DFT (r2SCAN) gives a Cl interstitial in tetragonal MgRu$_2$O$_6$ (space group P4$_2$/mnm) a volume change on inserting one Cl atom of 13.3 Å^3 and a net cell magnetic moment change ΔM for one added Cl atom of 0.44 μB.